DFT results

With SevenNet-l3i5 (machine-learned potential), we obtain for Sr<sub>2</sub>YAlAg<sub>2</sub>Se<sub>6</sub> (Cm) an E<sub>form</sub> of -1.2 eV atom⁻¹.
With optB88-vdW, we obtain for ScCu2Au2Sn (Imm2) an E<sub>form</sub> of -0.3 eV atom⁻¹.
Calculations on PbHg<sub>3</sub>ZnS<sub>5</sub> (R3m) with PBEsol yield an E<sub>form</sub> of -0.3 eV atom⁻¹.
Calculations on LaAuO<sub>3</sub> (R-3c) with LDA (remark: doubtful: it includes the strain energy of another functional's geometry) yield an E<sub>form</sub> of -2.0 eV atom⁻¹.
Calculations on Sr<sub>2</sub>Ir<sub>2</sub>AlSi (P4mm) with TM yield an E<sub>form</sub> of -0.6 eV atom⁻¹.
With r2SCAN, we obtain for Mg3Cu6Al2Ga (C2/m) an E<sub>form</sub> of -0.1 eV atom⁻¹.
Calculations on K<sub>2</sub>TeO<sub>4</sub> (dipotassium tellurate) (I4/mmm) with r2SCAN yield an E<sub>form</sub> of -1.5 eV atom⁻¹.
With RPA@r²SCAN, we obtain for MoGeP (P4/nmm) an E<sub>form</sub> of -0.1 eV atom⁻¹.